First-principles data

Bi2Te2Se on GaSe
functional: r2SCAN+rVV10 with HSE06 band edges
remark: this method failed a lab check: barrier for holes
valence band offset Ev(GaSe) − Ev(Bi2Te2Se): -0.707 eV